Formula & Symmetry & System & Theory & Remark & Result \\
\hline
Cu2ZnIn2SeS4 & Cm & - & r2SCAN0 & - & computed bandgap 1.8 eV \\
MgCdZn$_6$S$_8$ (magnesium cadmium zinc sulfide) & P$\bar{4}$2m & - & GW (G0W0@r2SCAN) & - & computed widest DOS gap near the Fermi level E$_F$ 3.508 eV; computed energy gap between occupied and unoccupied states 3.508 eV \\
RhNi$_2$Te$_6$ (rhodium nickel telluride) & P$\bar{3}$1m & (10$\bar{1}$0) surface plane, 17.5 Å film & PBEsol & - & WF 4.9 eV \\
Ba$_2$TlNbO$_6$ (barium thallium niobium oxide) & R$\bar{3}$ & neutral Tl-on-Ba antisite defect (TlBa), 30-atom cell & optB88-vdW & doubtful: the moment doesn't fit the electron count, so bands are partly filled on this k-mesh & computed widest DOS gap near the Fermi level E$_F$ 1.040 eV; computed energy gap between occupied and unoccupied states 0.000 eV \\
tetragonal Cs2RuF2I4 & I4/mmm, tetragonal & - & r2SCAN & doubtful & harmonic mean of the directional hole effective masses 3.104 m0 \\
Ca$_2$MgRh$_3$ intermetallic & - & film, in (10$\bar{1}$0) orientation,, about 10 Å thick (on the ordered crystal's own axes), with Sr for the outermost Ca & PBEsol & - & mean nearest-neighbor separation 2.720 Å; thickness excluding van der Waals radii 8.564 Å; distance from a substituted site to the nearest host atom in the film 3.054 Å \\
Mg$_4$SnSiO$_8$ & C2/m & neutral Si-on-Mg antisite defect (SiMg) (4-fold site), 28-atom cell, from the pure elements & r2SCAN & - & defect formation energy 4.6 eV \\
PtAg intermetallic & R$\bar{3}$m & - & HSEsol & - & computed bandgap 0.0 eV \\
CoPt$_2$ intermetallic & Cmcm & (001) surface plane, 3.8 Å film & r2SCAN & doubtful: it includes the strain energy of another functional's geometry & surface formation energy 2.1 J m⁻² \\
CsCaSbCl6 & P312 & (11-20) surface, 10.5 Å film & HSE06 & - & computed bandgap 4.1 eV \\
CaMg$_4$Pd$_2$ intermetallic & P4$_2$/mnm & (001) surface plane, 11.0 Å film & HSE06 & - & electronic DOS in a window of about ±0.2 eV centered on the Fermi energy 0.408 states/eV per atom \\
orthorhombic UFe2CSi & Cmcm, orthorhombic & Ge on the Si site, 16.7% Ge & r2SCAN & doubtful & electronic DOS in a window of about ±0.4 eV centered on the Fermi energy 0.834 states/eV per atom; electron spin polarization in an energy window around E$_F$ 24.21 %; M$_{tot}$ per cell 3.86 μ_B; maximum spin magnetic moment on a single atom 1.670 μ_B \\
SrThBr$_6$ (strontium thorium bromide) & Pmma & - & HSE06+D3(BJ) & - & conduction-band effective mass 1.75 m0 \\
CaMg$_2$Hf$_9$N$_3$ (calcium magnesium hafnium nitride) & P$\bar{3}$m1 & - & r2SCAN & - & electronic DOS in a window of about ±0.4 eV centered on the Fermi energy 0.574 states/eV per atom; formation energy referenced to the Pm$\bar{3}$m phases of MgHf$_3$N and CaHf$_3$N 16.40 meV per atom \\
Ba$_2$CdTeO$_6$ & R$\bar{3}$ & neutral O monovacancy (VO), 30-atom cell, from the pure elements & HSE06 & - & defect formation energy 3.1 eV \\
double perovskite MgLa$_2$ZrO$_6$(010) & - & 11.5 Å film & HSE06 & - & VBM depth below vacuum 6.4 eV \\
Hf5ZrN4O6 & Cm & - & r2SCAN & - & a-axis lattice constant 10.54 Å; b-axis lattice constant 4.033 Å; unit-cell edge length c 10.55 Å \\
BaSr$_3$Zn$_3$F$_{14}$ (barium strontium zinc fluoride) & P31m & - & SevenNet-0+D3(BJ) (machine-learned potential) & - & bulk modulus 68 GPa \\
Fr$_4$Mg$_2$SeS$_3$ & Cm & - & HSE06 & - & average distance between S and its 2 nearest neighbours 2.478 Å; average distance between Se and its 2 nearest neighbours 2.619 Å \\
L12 VPd$_3$ & - & Pb-on-vanadium substitution (Pb$_{\mathrm{V}}$), 1 in 8 & r2SCAN & not the ground state & electronic DOS in a window of about ±0.4 eV centered on the Fermi energy 0.926 states/eV per atom; electron spin polarization in an energy window around E$_F$ 60.35 %; M$_{tot}$ per cell 10.75 μ_B; maximum spin magnetic moment on a single atom 1.886 μ_B \\
Au$_3$Ag$_7$In$_2$ intermetallic & P2/m & Sn-on-In substitution (SnIn), 1 in 4 & PBEsol & - & electronic DOS in a window of about ±0.4 eV centered on the Fermi energy 0.316 states/eV per atom \\
BaSr$_2$Zn intermetallic & P4mm & neutral Ba-on-Sr antisite defect (BaSr) (12-fold site), 32-atom cell & r2SCAN & - & mean outward relaxation of the nearest neighbours around the defect 0.028 Å; maximum host-atom displacement Δr$_{max}$ 0.042 Å \\
Y$_6$ScAlN$_8$ (yttrium scandium aluminum nitride) & P2/m & neutral Sc-on-Y antisite defect (ScY) (site 4 of 4), 32-atom cell, from the pure elements & r2SCAN+D3(BJ) & - & defect formation energy -0.2 eV \\
KLi$_2$F$_3$ (potassium lithium fluoride) & I4/mmm & (100) surface plane, 5.6 Å film & r2SCAN & - & surface formation energy 0.5 J m⁻² \\
Na$_2$BeGeSe$_4$ & I$\bar{4}$ & Si-on-Ge substitution (SiGe), 1 in 4 & r2SCAN & - & energy of substitution -0.6 eV \\
L12 Ni$_3$Ge & Pm$\bar{3}$m & Nb-on-Ni substitution (NbNi), 1 in 24 & r2SCAN & - & electronic DOS in a window of about ±0.4 eV centered on the Fermi energy 0.664 states/eV per atom \\
α2-trititanium aluminide & - & Y-on-Ti substitution (YTi), 1 in 18 & r2SCAN & - & a-axis lattice constant 5.804 Å; unit-cell edge length c 4.680 Å; average distance from the dopant site to its 12 nearest neighbors 2.966 Å; volumetric strain based on volume per atom 3.025 % \\
Ba$_2$Zn$_6$Sn$_3$ intermetallic & P31m & - & HSE12 & - & electronic DOS in a window of about ±0.4 eV centered on the Fermi energy 0.197 states/eV per atom \\
HfZn8 & I4/mmm & - & MACE-MPA-0 (machine-learned potential) & - & volume 15 A^3/atom \\
zircon-type bismuth orthovanadate & - & Hf-on-Bi substitution (Hf$_{\mathrm{Bi}}$), 1 in 6 & r2SCAN+D3(BJ)-ATM & - & M$_{tot}$ per cell 1 μ_B; maximum spin magnetic moment on a single atom 0.324 μ_B \\
NiCu$_2$ intermetallic & P$\bar{3}$m1 & (0001) surface plane, 6.1 Å film & PBEsol & - & surface formation energy 1.8 J m⁻² \\
RbHg2InTe4 & I222 & - & AK13 & - & computed widest DOS gap near the Fermi level E$_F$ 2.073 eV; computed energy gap between occupied and unoccupied states 2.073 eV \\